Compound & System & Theory & Remark & QTAIM charge of the Ga atom [e] & sum of the Bader charges of the ligands [e] & Δz of the Ga atom (positive outward) [Å] & Length of the shortest bond between Ga and a surface atom [Å] & CN of Ga to the surface (remaining bonds, excluding ligands) \\
\hline
GaF3(01-12) surface at a six-coordinate site & top Ga atom (originally bonded to 6 F) carrying 2 acac (the surface has 2 F fewer), lateral cell area of 2.01 nm² & r2SCAN+rVV10 & a state may be metastable & 2.19 & -1.15 & 0.01 & 1.89 & 4 \\
GaN(0001):Cl (3 Cl per 4 top Ga) & top Ga atom (originally bonded to 3 N and 2 Cl) carrying 1 HCOO (the surface has 1 Cl fewer), lateral cell area of 1.05 nm² & r2SCAN+rVV10 & the polar slab has an unscreened field & 1.75 & -0.67 & -0.17 & 1.92 & 3 \\